Simulation summary

NaCeO(PO4) in C2/c was studied in r2SCAN + SOC, where its band gap Eg including spin-orbit coupling (r2SCAN) equals 2.19 eV.

Within r2SCAN + SOC, Zn4TeSe2S in I-42m is found to have a band gap Eg including spin-orbit coupling (r2SCAN) of 1.77 eV.

C18H32N4O4 in P-1 was studied in r2SCAN + SOC, where its band gap Eg including spin-orbit coupling (r2SCAN) equals 4.88 eV.

Within r2SCAN + SOC, Ba3La2UAs6 in C2/m is found to have a band gap Eg including spin-orbit coupling (r2SCAN) of 0.55 eV.

CsNa2AuO2 in Pnnm was studied in r2SCAN + SOC, where its band gap Eg including spin-orbit coupling (r2SCAN) equals 2.11 eV.

RbCa2Br5 in Immm was studied in r2SCAN + SOC, where its band gap Eg including spin-orbit coupling (r2SCAN) equals 4.42 eV.

Mg5ZnO6 in C2/m was studied in r2SCAN + SOC, where its band gap Eg including spin-orbit coupling (r2SCAN) equals 4.46 eV.

Within r2SCAN + SOC, TlCuHfSe3 in Cmcm is found to have a band gap Eg including spin-orbit coupling (r2SCAN) of 0.68 eV.